First-principles data

Crystal & Symmetry & Case & Functional & Result \\
\hline
RhGa$_4$Al & #140 & point defect Sn$_{Al}$, substituted fraction x = 1/4 & GGA-PBEsol & density of states N(E) averaged over approximately E$_F$ ± 0.4 eV 0.354 states/eV per atom \\
Ir$_2$RhGa$_6$ & #164 & point defect Cd$_{Ga}$ (next to 4 Ir), substituted fraction x = 1/24 & r²SCAN & density of states N(E) averaged over approximately E$_F$ ± 0.4 eV 0.398 states/eV per atom \\
Hf$_4$InN$_3$ & #194 & point defect O$_{N}$ (site 2 of 2), substituted fraction x = 1/18 & HSE12s & density of states N(E) averaged over approximately E$_F$ ± 0.4 eV 0.239 states/eV per atom \\
HfTiZr$_6$Pd$_4$ & #107 & - & r²SCAN & density of states N(E) averaged over approximately E$_F$ ± 0.4 eV 0.699 states/eV per atom; E$_{mix}$ (ref. HfZr$_3$Pd$_2$ and TiZr$_3$Pd$_2$, both P4mm) 4.100 meV per atom \\
V4AuCuC2 & P-6m2 & neutral V vacancy (site 2 of 2), 32-atom cell & r2SCAN+SOC & density of states N(E) averaged over approximately E$_F$ ± 0.4 eV 0.703 states/eV per atom \\
Ca$_2$Zn$_4$InGa$_3$ & #21 & point defect Sn$_{Zn}$ (site 1 of 3), substituted fraction x = 1/12 & r2SCAN+SOC & density of states N(E) averaged over approximately E$_F$ ± 0.4 eV 0.283 states/eV per atom \\
YRh$_4$Si$_2$ & #136 & point defect As$_{Si}$, substituted fraction x = 1/8 & HSE & density of states N(E) averaged over approximately E$_F$ ± 0.4 eV 0.405 states/eV per atom \\
Ta$_5$GaB$_2$ & #69 & neutral point defect Ga$_{Ta}$ (3-fold site), calculated in a cell of 32 atoms & LDA & density of states N(E) averaged over approximately E$_F$ ± 0.4 eV 0.488 states/eV per atom \\
δ-Al$_3$Ni$_2$ & - & point defect Hg$_{Al}$ (11-fold site), substituted fraction x = 1/18 & HSE & density of states N(E) averaged over approximately E$_F$ ± 0.4 eV 0.236 states/eV per atom \\
Li2Ga22Ge3 & P1 & far pair & LDA & density of states N(E) averaged over approximately E$_F$ ± 0.4 eV 0.369 states/eV per atom \\
Ba$_2$IrO$_4$ & #139 & point defect C$_{O}$ (next to 1 Ir), substituted fraction x = 1/20 & GGA-PBEsol & density of states N(E) averaged over approximately E$_F$ ± 0.4 eV 0.453 states/eV per atom \\
TiVInC & #164 & neutral point defect Vac$_{Ti}$, calculated in a cell of 32 atoms & GGA-PBEsol & density of states N(E) averaged over approximately E$_F$ ± 0.4 eV 0.621 states/eV per atom \\
HfCo$_2$NiSi$_5$ & #156 & point defect Ga$_{Si}$ (site 5 of 5), substituted fraction x = 1/20 & GGA-PBEsol & density of states N(E) averaged over approximately E$_F$ ± 0.4 eV 0.400 states/eV per atom \\
Cu$_3$Ge & #194 & - & LDA & density of states N(E) averaged over approximately E$_F$ ± 0.4 eV 0.273 states/eV per atom \\
AgSnBi & #166 & neutral point defect V$_{Sn}$, calculated in a cell of 24 atoms & r2SCAN+SOC & density of states N(E) averaged over approximately E$_F$ ± 0.4 eV 0.273 states/eV per atom \\
Heusler Co2MnGa & Fm-3m & Pb substituting for Mn, 1 in 8 & r2SCAN+rVV10 & density of states N(E) averaged over approximately E$_F$ ± 0.4 eV 0.718 states/eV per atom; DOS spin polarization near E$_F$ -0.37 %; total spin magnetic moment of the cell 34.63 Bohr magnetons; maximum site-projected spin moment 3.175 Bohr magnetons \\